Simulation summary

r²SCAN predicts that the (110) surface of GaAs (gallium arsenide) (4.0 Å thin film) has a γ$_{surf}$ of 0.57 J/m2. Experimentally, it has a surface energy of 0.87 J/m² ((110) face, fracture energy, fracture experiments).